DFT results

compound & case & functional & remark & result \\
\hline
AlAs (F-43m) at a substitutional Ge doping level of 6.8×10²⁰ cm⁻³ (As-site dopant fraction x = 3.12%) & neutral dopants in a periodic supercell, undoped r2SCAN lattice parameters, without SOC & TASK on r²SCAN geometries & the same calculation in HSE06 missed its lab check & calculated ΔE$_{g}$ (undoped host, same hole density, jellium background) 0.028 eV; hole effective mass from the plasma frequency (undoped host in jellium, same p) 0.557 m_e; unscreened plasma energy of the pristine host with as many holes and a uniform compensating background charge 1.30 eV \\
In2O3 (Ia-3) with I on 2.08% of the O sites (9.5×10²⁰ cm⁻³) & periodic array of neutral dopants, at the undoped r2SCAN lattice, no spin-orbit coupling & TASK on r²SCAN geometries & the same calculation in HSE06 missed its lab check & calculated bandgap shift of the undoped host with the same number of added electrons and a uniform compensating background -0.053 eV; absorption-edge blueshift for the pristine host with as many added electrons and a uniform compensating background 1.084 eV; optical effective mass of the undoped host with the same number of electrons added in a jellium background 0.395 m_e; unscreened ħω_p (undoped host, same electron count, jellium background) 1.83 eV \\
ZnO:V (P63mc, [V] = 2.6×10²¹ cm⁻³, 6.25% of Zn sites) & neutral dopants in a periodic supercell, undoped r2SCAN lattice parameters, without SOC & r2SCAN & the same calculation in HSE06 missed its lab check & calculated bandgap shift of the undoped host with the same number of added electrons and a uniform compensating background -0.057 eV; absorption-edge blueshift for the pristine host with as many added electrons and a uniform compensating background 1.958 eV; optical effective mass of the undoped host with the same number of electrons added in a jellium background 0.583 m_e; unscreened ħω_p (undoped host, same electron count, jellium background) 2.50 eV \\
heavily magnesium-doped GaAlAs$_{2}$ (P-4m2) with 12.5% gallium-site substitution (1.4×10²¹ cm⁻³) & chemically ordered alloy, periodic neutral impurities, r2SCAN lattice of the undoped host, spin-orbit coupling neglected & HSE06 on r²SCAN geometries & this method missed its lab check & calculated ΔE$_{g}$ (undoped host, same hole density, jellium background) -0.009 eV; optical band gap widening (undoped host, same hole concentration, jellium background) 0.376 eV; hole effective mass from the plasma frequency (undoped host in jellium, same p) 0.494 m_e; unscreened plasma energy of the pristine host with as many holes and a uniform compensating background charge 1.95 eV \\
CdTe (F-43m) at a substitutional P doping level of 9.0×10²⁰ cm⁻³ (Te-site dopant fraction x = 6.25%) & periodically arranged neutral impurities, cell dimensions from r2SCAN+rVV10 for the undoped crystal, no spin-orbit interaction & r2SCAN & the same calculation in HSE06 missed its lab check & calculated ΔE$_{g}$ (undoped host, same hole density, jellium background) 0.028 eV; optical band gap widening (undoped host, same hole concentration, jellium background) 0.413 eV; hole effective mass from the plasma frequency (undoped host in jellium, same p) 0.644 m_e; unscreened plasma energy of the pristine host with as many holes and a uniform compensating background charge 1.39 eV \\
Sn-doped BAs (F-43m, 6.25% of B sites substituted, 2.3×10²¹ cm⁻³) & neutral dopants in a periodic supercell, undoped r2SCAN lattice parameters, without SOC & r2SCAN & the same calculation in HSE06 missed its lab check & calculated bandgap shift of the undoped host with the same number of added electrons and a uniform compensating background -0.019 eV; optical effective mass of the undoped host with the same number of electrons added in a jellium background 0.404 m_e; unscreened ħω_p (undoped host, same electron count, jellium background) 2.79 eV \\
MgZnO$_{2}$ in space group Pmc2₁ with 3.12% Nb substitution on the Zn sublattice, 6.6×10²⁰ cm⁻³ & chemically ordered alloy, periodic neutral impurities, r2SCAN lattice of the undoped host, spin-orbit coupling neglected & r2SCAN & the same calculation in HSE06 missed its lab check & calculated bandgap shift of the undoped host with the same number of added electrons and a uniform compensating background -0.014 eV; absorption-edge blueshift for the pristine host with as many added electrons and a uniform compensating background 0.747 eV; optical effective mass of the undoped host with the same number of electrons added in a jellium background 0.438 m_e; unscreened ħω_p (undoped host, same electron count, jellium background) 1.44 eV \\
MoSe$_{2}$ (2H polytype, P63/mmc) containing 6.7×10²⁰ V atoms per cm³ on 4.17% of its Mo lattice sites & layered bulk crystal, periodic neutral dopants, pristine r2SCAN+rVV10 cell, no SOC & HSE06 on r²SCAN+rVV10 geometries & this method missed its lab check & calculated ΔE$_{g}$ (undoped host, same hole density, jellium background) -0.033 eV \\
InSb (F-43m) at a substitutional C doping level of 9.0×10²⁰ cm⁻³ (Sb-site dopant fraction x = 6.25%) & periodically arranged neutral impurities, cell dimensions from r2SCAN+rVV10 for the undoped crystal, no spin-orbit interaction & HSE06 on r²SCAN geometries & this method missed its lab check & calculated ΔE$_{g}$ (undoped host, same hole density, jellium background) -0.018 eV; optical band gap widening (undoped host, same hole concentration, jellium background) 0.593 eV; hole effective mass from the plasma frequency (undoped host in jellium, same p) 0.394 m_e; unscreened plasma energy of the pristine host with as many holes and a uniform compensating background charge 1.78 eV \\
InN (P63mc) with Te on 6.25% of the N sites (2.0×10²¹ cm⁻³) & periodic array of neutral dopants, at the undoped r2SCAN lattice, no spin-orbit coupling & HSE06 on r²SCAN geometries & this method missed its lab check & calculated bandgap shift of the undoped host with the same number of added electrons and a uniform compensating background -0.182 eV; absorption-edge blueshift for the pristine host with as many added electrons and a uniform compensating background 2.281 eV; optical effective mass of the undoped host with the same number of electrons added in a jellium background 0.514 m_e; unscreened ħω_p (undoped host, same electron count, jellium background) 2.32 eV \\
ZnSe (F-43m) at a substitutional Br doping level of 3.4×10²⁰ cm⁻³ (Se-site dopant fraction x = 1.56%) & neutral dopants in a periodic supercell, undoped r2SCAN lattice parameters, without SOC & LAK on r²SCAN geometries & the same calculation in HSE06 missed its lab check & calculated bandgap shift of the undoped host with the same number of added electrons and a uniform compensating background -0.003 eV; absorption-edge blueshift for the pristine host with as many added electrons and a uniform compensating background 0.874 eV; optical effective mass of the undoped host with the same number of electrons added in a jellium background 0.312 m_e; unscreened ħω_p (undoped host, same electron count, jellium background) 1.23 eV \\
R3m-phase InGaZnO$_{4}$ doped on the Zn site at B/(B + Zn) = 11.1 at.% (1.4×10²¹ B atoms/cm³) & non-SOC calculation, crystal with distinct Ga and Zn layers, ordered array of charge-neutral dopants, local symmetry C$_{s}$, undoped lattice constants from r2SCAN & TASK on r²SCAN geometries & the same calculation in HSE06 missed its lab check; another form is close in energy, and other methods may prefer it & calculated bandgap shift of the undoped host with the same number of added electrons and a uniform compensating background -0.034 eV; absorption-edge blueshift for the pristine host with as many added electrons and a uniform compensating background 1.243 eV; optical effective mass of the undoped host with the same number of electrons added in a jellium background 0.473 m_e; unscreened ħω_p (undoped host, same electron count, jellium background) 1.99 eV \\
heavily carbon-doped GaAlAs$_{2}$ (P-4m2) with 6.25% arsenic-site substitution (1.4×10²¹ cm⁻³) & chemically ordered alloy, periodic neutral impurities, r2SCAN lattice of the undoped host, spin-orbit coupling neglected & HSE06 on r²SCAN geometries & this method missed its lab check & calculated ΔE$_{g}$ (undoped host, same hole density, jellium background) -0.009 eV; optical band gap widening (undoped host, same hole concentration, jellium background) 0.376 eV; hole effective mass from the plasma frequency (undoped host in jellium, same p) 0.494 m_e; unscreened plasma energy of the pristine host with as many holes and a uniform compensating background charge 1.95 eV \\
SiGe (F-43m) at a substitutional V doping level of 7.3×10²⁰ cm⁻³ (Ge-site dopant fraction x = 3.12%) & chemically ordered alloy, periodic neutral impurities, r2SCAN lattice of the undoped host, spin-orbit coupling neglected & r2SCAN & the same calculation in HSE06 missed its lab check & calculated ΔE$_{g}$ (undoped host, same hole density, jellium background) 0.016 eV; hole effective mass from the plasma frequency (undoped host in jellium, same p) 0.318 m_e; unscreened plasma energy of the pristine host with as many holes and a uniform compensating background charge 1.78 eV \\
GaP (F-43m) at a substitutional Mg doping level of 3.9×10²⁰ cm⁻³ (Ga-site dopant fraction x = 1.56%) & neutral dopants in a periodic supercell, undoped r2SCAN lattice parameters, without SOC & LAK on r²SCAN geometries & the same calculation in HSE06 missed its lab check & calculated ΔE$_{g}$ (undoped host, same hole density, jellium background) 0.011 eV; hole effective mass from the plasma frequency (undoped host in jellium, same p) 0.474 m_e; unscreened plasma energy of the pristine host with as many holes and a uniform compensating background charge 1.06 eV \\
P-4m2 InAlP$_{2}$ with 3.4×10²⁰ Mg atoms/cm³ occupying 3.12% of the Al positions & chemically ordered alloy, periodic neutral impurities, r2SCAN lattice of the undoped host, spin-orbit coupling neglected & LAK on r²SCAN geometries & the same calculation in HSE06 missed its lab check & calculated ΔE$_{g}$ (undoped host, same hole density, jellium background) 0.012 eV; hole effective mass from the plasma frequency (undoped host in jellium, same p) 0.637 m_e; unscreened plasma energy of the pristine host with as many holes and a uniform compensating background charge 0.858 eV \\
InSb (F-43m) at a substitutional Cd doping level of 2.3×10²⁰ cm⁻³ (In-site dopant fraction x = 1.56%) & periodically arranged neutral impurities, cell dimensions from r2SCAN+rVV10 for the undoped crystal, no spin-orbit interaction & r2SCAN & the same calculation in HSE06 missed its lab check & calculated ΔE$_{g}$ (undoped host, same hole density, jellium background) 0.002 eV; optical band gap widening (undoped host, same hole concentration, jellium background) 0.259 eV; hole effective mass from the plasma frequency (undoped host in jellium, same p) 0.365 m_e; unscreened plasma energy of the pristine host with as many holes and a uniform compensating background charge 0.922 eV \\
MgZnO$_{2}$:Ce (space group Pmc2₁) with Ce substituting 6.25% of Zn, [Ce_Zn] = 1.3×10²¹ cm⁻³ & chemically ordered alloy, periodic neutral impurities, r2SCAN lattice of the undoped host, spin-orbit coupling neglected & TASK on r²SCAN geometries & the same calculation in HSE06 missed its lab check & calculated bandgap shift of the undoped host with the same number of added electrons and a uniform compensating background -0.095 eV; absorption-edge blueshift for the pristine host with as many added electrons and a uniform compensating background 0.948 eV; optical effective mass of the undoped host with the same number of electrons added in a jellium background 0.512 m_e; unscreened ħω_p (undoped host, same electron count, jellium background) 1.89 eV \\
InSb (F-43m) with S on 6.25% of the Sb sites (9.0×10²⁰ cm⁻³) & periodic array of neutral dopants, at the undoped r2SCAN+rVV10 lattice, no spin-orbit coupling & TASK on r²SCAN geometries & the same calculation in HSE06 missed its lab check & calculated bandgap shift of the undoped host with the same number of added electrons and a uniform compensating background -0.018 eV \\
tantalum-doped TiO$_{2}$ in the anatase (I41/amd) structure (Ta on 6.25% of Ti sites, 1.8×10²¹ Ta atoms per cm³) & neutral dopants in a periodic supercell, undoped r2SCAN lattice parameters, without SOC & r2SCAN & the same calculation in HSE06 missed its lab check & calculated bandgap shift of the undoped host with the same number of added electrons and a uniform compensating background 0.085 eV; optical effective mass of the undoped host with the same number of electrons added in a jellium background 1.11 m_e; unscreened ħω_p (undoped host, same electron count, jellium background) 1.51 eV \\
BP (F-43m) with Ge on 6.25% of the B sites (2.7×10²¹ cm⁻³) & periodic array of neutral dopants, at the undoped r2SCAN lattice, no spin-orbit coupling & r2SCAN & the same calculation in HSE06 missed its lab check & calculated bandgap shift of the undoped host with the same number of added electrons and a uniform compensating background -0.020 eV; optical effective mass of the undoped host with the same number of electrons added in a jellium background 0.443 m_e; unscreened ħω_p (undoped host, same electron count, jellium background) 2.89 eV \\
Si3Ge (P-4m2) with Tl on 3.12% of the Ge sites (3.8×10²⁰ cm⁻³) & ordered alloy, periodic array of neutral dopants, at the undoped r2SCAN lattice, no spin-orbit coupling & HSE06 on r²SCAN geometries & this method missed its lab check & calculated ΔE$_{g}$ (undoped host, same hole density, jellium background) -0.011 eV; hole effective mass from the plasma frequency (undoped host in jellium, same p) 0.328 m_e; unscreened plasma energy of the pristine host with as many holes and a uniform compensating background charge 1.26 eV \\
cubic SrTiO$_{3}$ (Pm-3m) doped with Nb on 3.7% of the Ti sites (6.2×10²⁰ cm⁻³) & neutral dopants in a periodic supercell, undoped r2SCAN lattice parameters, without SOC & TASK on r²SCAN geometries & the same calculation in HSE06 missed its lab check; forms that distort the whole host were lower & calculated bandgap shift of the undoped host with the same number of added electrons and a uniform compensating background 0.059 eV; optical effective mass of the undoped host with the same number of electrons added in a jellium background 0.746 m_e; unscreened ħω_p (undoped host, same electron count, jellium background) 1.07 eV \\
hexagonal InN (P63mc) with O substituting for 6.25% of the N atoms (2.0×10²¹ cm⁻³) & neutral dopants in a periodic supercell, undoped r2SCAN lattice parameters, without SOC & HSE06 on r²SCAN geometries & this method missed its lab check & calculated bandgap shift of the undoped host with the same number of added electrons and a uniform compensating background -0.182 eV; absorption-edge blueshift for the pristine host with as many added electrons and a uniform compensating background 2.281 eV; optical effective mass of the undoped host with the same number of electrons added in a jellium background 0.514 m_e; unscreened ħω_p (undoped host, same electron count, jellium background) 2.32 eV \\